DFT results

We ran DFT (r2SCAN) on cubic NbN (No. 225) (isotropic in-plane tensile strain, (110) orientation, out-of-plane lattice spacing optimized) (remark: in r2SCAN the structure is unstable, or nearly so, even before it's strained) and found that its distance between the Nb-N neighbours that the load stretches most (at 7.5% biaxial strain) is 2.371 Å, its distance between the Nb-N neighbours that the load stretches most (at 8% biaxial strain) is 2.382 Å, its distance between the Nb-N neighbours that the load stretches most (at 10% biaxial strain) is 2.426 Å, its distance between the Nb-N neighbours that the load stretches most (at 12% biaxial strain) is 2.470 Å, its distance between the Nb-N neighbours that the load stretches most (at 14% biaxial strain) is 2.514 Å and its distance between the Nb-N neighbours that the load stretches most (at 16% biaxial strain) is 2.558 Å.